We ran r2SCAN0 on Ba24 Ca1 O36 Sr11 [Pmm2] and found that its formation energy is -2.80 eV/atom.
We ran r2SCAN on O1 Sr2 Te1 [P4/nmm] and found that its formation energy is -2.26 eV/atom.